1. W₃S₇O₂ [Cmmm, no. 65]: GGA-PBEsol (remark: doubtful: the cell and its end members may not have kept one structure) energy of mixing from WO3 and WS3 in the P6/mmm structure 224.0 meV/atom